{"formula": "Cr3 Mn5 Ti4", "sg": "Amm2", "xc": "DFT-r2SCAN", "density of states at the Fermi energy [per eV per atom]": 0.63}
{"formula": "Au2Sb", "sg": "Cmcm", "xc": "DFT-r2SCAN", "Re ε_r at 633 nm wavelength": -27, "imaginary permittivity ε″ at 633 nm": 22}